{"formula": "Ca2AsH", "sg": "P4/mmm", "xc": "PET-OMAD-S (machine-learned potential)", "remark": "without LO-TO splitting", "highest Γ-point phonon frequency [1/cm]": 860}